Task: estimate the PBEsol on r2SCAN geometries result for Sc diffusion via vacancies in Al3Ru2 (I4/mmm) (occupying the Al lattice site, associated with a missing Al atom) (remark: the same calculation in r2SCAN missed its lab check; an upper bound).
Answer: activation energy of diffusion at a fixed vacancy concentration 1.08 eV

Task: estimate the RPBE on r2SCAN geometries result for Y diffusion via vacancies in ScAl3 (Pm-3m) (from substitutional Y on the Al sublattice plus an Al vacancy, the most stable pair having Y on an Sc site) (remark: the same calculation in r2SCAN missed its lab check).
Answer: activation energy of diffusion at a fixed vacancy concentration 0.85 eV

Task: estimate the PBEsol on r2SCAN geometries result for Sb migration by the vacancy mechanism in HfC (Fm-3m) (on C's site, paired with a vacancy of C) (remark: the same calculation in r2SCAN missed its lab check).
Answer: activation energy of diffusion at a fixed vacancy concentration 3.65 eV

Q: What does PBEsol on r2SCAN geometries give for Zr diffusion via vacancies in TaB2 (P6/mmm) (occupying the Ta lattice site, associated with a missing Ta atom) (remark: the same calculation in r2SCAN missed its lab check)?
A: The activation energy of diffusion at a fixed vacancy concentration is 6.54 eV.